First-principles data

## monoclinic ordered In₀.₁₂₅Al₀.₈₇₅N (Cm, no. 8), lithium substituting for indium, ordered alloy
DD-RSH-CAM results
shortest Li–N separation, defect charge -1: 1.93 angstrom
displacement of Li from the lattice site in charge state -1: 0.21 angstrom
shortest Li–N separation, defect charge -2: 1.99 angstrom
displacement of Li from the lattice site in charge state -2: 0.02 angstrom